First-principles data

A C-on-O substitution complexed with a Lu-on-Hf substitution in baddeleyite-type HfO2 (charge +2, spin 1/2, on the O site with 3 Hf at a mean 2.08 Å, about C1 symmetry, nucleus: Lu with 6 O at 2.13 to 2.28 Å and 1 C at 2.65 Å, part of the defect, 2.65 Å from the atom with the most spin) was studied in r²SCAN on HSE06 geometries (remark: the isotropic part lacks core polarization), where its Fermi contact hyperfine coupling of ¹⁷⁵Lu equals -11.2 MHz and its anisotropic ¹⁷⁵Lu hyperfine constant b (A∥ = a + 2b) equals 1.53 MHz.